{"compound": "HfSH2", "space_group": "R-3m", "method": "SCAN+rVV10", "E_f [eV/atom]": -0.96}
{"compound": "Ca3Fe2PbO9", "space_group": "P-3m1", "method": "HSE06 hybrid DFT", "E_f [eV/atom]": -1.74}
{"compound": "Ag2Br3Cs", "space_group": "Immm", "method": "DFT (PBEsol)", "E_f [eV/atom]": -0.91}
{"compound": "MnCu4In", "space_group": "F-43m", "method": "RPA@PBEsol", "remark": "doubtful: it includes the strain energy of another functional's geometry", "E_f [eV/atom]": -0.06}
{"compound": "Mg2Pd3Sb", "space_group": "P-3m1", "method": "PBEsol+SOC", "E_f [eV/atom]": -0.65}
{"compound": "CsCl3", "space_group": "R-3m", "method": "AM05", "remark": "doubtful: it includes the strain energy of another functional's geometry", "E_f [eV/atom]": -1.01}
{"compound": "MoNbPt2Rh2Zn2", "space_group": "C222", "method": "r2SCAN meta-GGA", "E_f [eV/atom]": -0.45}
{"compound": "AsBeCs", "space_group": "P-6m2", "method": "r2SCAN+rVV10", "E_f [eV/atom]": -0.49}
{"compound": "Ca3SeSi3", "space_group": "Cmmm", "method": "DFT (PBEsol)", "E_f [eV/atom]": -0.43}
{"compound": "BrCl5Sr3", "space_group": "Amm2", "method": "r2SCAN meta-GGA", "E_f [eV/atom]": -2.78}
{"compound": "MoPd3", "space_group": "Pmmn", "method": "AM05", "remark": "doubtful: it includes the strain energy of another functional's geometry", "E_f [eV/atom]": -0.10}
{"compound": "Be3MgSe4", "space_group": "P63mc", "method": "PET-OMat-S+D3(BJ) (machine-learned potential)", "E_f [eV/atom]": -0.83}
{"compound": "Mg2SeTe", "space_group": "P4/nmm", "system": "superlattice with 2/2 periodicity", "method": "WC", "remark": "doubtful: it includes the strain energy of another functional's geometry", "E_f [eV/atom]": -1.02}
{"compound": "Br6CdCs2Mg", "space_group": "Fm-3m", "method": "HSE06 hybrid DFT", "E_f [eV/atom]": -1.62}
{"compound": "SrRuGe3", "space_group": "I4mm", "method": "PET-OMat-S (machine-learned potential)", "E_f [eV/atom]": -0.40}
{"compound": "La3YSc4Sb4", "space_group": "I4mm", "method": "DFT-LDA", "remark": "doubtful: it includes the strain energy of another functional's geometry", "E_f [eV/atom]": -0.92}
{"compound": "HfZrSn2S8", "space_group": "I-4m2", "method": "DFT (PBEsol)", "E_f [eV/atom]": -0.86}
{"compound": "Ag2AsCu4PS8", "space_group": "Pm", "method": "DFT (PBEsol)", "E_f [eV/atom]": -0.24}
{"compound": "CGeSi10", "space_group": "P3m1", "method": "r2SCAN+SOC", "E_f [eV/atom]": 0.17}
{"compound": "BaCaMg", "space_group": "P4/nmm", "method": "r2SCAN meta-GGA", "E_f [eV/atom]": -0.04}
{"compound": "SrGaH5", "space_group": "F-43m", "method": "r2SCAN meta-GGA", "E_f [eV/atom]": -0.24}
{"compound": "ZrSnTaSe4Te2", "space_group": "Cm", "method": "HSE06 hybrid DFT", "E_f [eV/atom]": -0.78}
{"compound": "PdAg3", "space_group": "Pm-3m", "method": "vdW-DF3-opt2", "E_f [eV/atom]": -0.06}
{"compound": "AlFe3V2", "space_group": "P4/mmm", "method": "DFT (PBEsol)", "E_f [eV/atom]": -0.35}